crystal & space group & theory & remark & calculated energy band gap [eV] \\
\hline
orthorhombic Au1 Mg3 Rh2 & Cmmm & DFT-HSE06 & - & 0.00 \\
FeNi5 & P4/mmm & HSEsol & - & 0.00 \\
trigonal ordered InP$_{0.5}$As$_{0.5}$ & P3m1 & rev-vdW-DF2 & - & 0.00 \\
monoclinic Fe1 O1 P1 & P2$_1$/c & DFT-HSE06 & doubtful & 1.64 \\
monoclinic Bi1 C2 O3 & C2/m & GW (G₀W₀@HSE06) & - & 4.53 \\
tetragonal Al1 Mo2 & I4/mmm & HISS & - & 0.00 \\
tetragonal C3 Ge1 Si4 & I$\bar{4}$2m & r²SCAN0 & - & 1.61 \\
orthorhombic N4 Sc2 W1 & Fddd & evGW@r²SCAN & - & 1.90 \\